gas-phase CH4 activation by IrCl(CO)2 through oxidative addition to yield IrH(CH3)Cl(CO)2; ωB97X-D3(BJ); Hirshfeld atomic charge on iridium in reactant 1: 0.11 e; reacting C-H bond distance in reactant 2: 1.10 angstrom; MBO of the reacting C–H bond in reactant 2: 1.00; q_Hirshfeld(C) in reactant 2: -0.17 e